DFT results

Formula & Space group & System & Functional & Result \\
\hline
ordered Hg$_{0.5}$Zn$_{0.5}$Te & #160 & (11-20) surface, thickness t = 4.4 Å & RPBE & calculated bandgap energy 2.04 eV \\
Y$_2$TaNbO$_8$ & #5 & - & r²SCAN & harmonic mean of the directional hole effective masses 1.818 m_0; energy relative to the composition-weighted average of YTaO$_4$ and YNbO$_4$ in their C2/c forms 0.305 meV/atom \\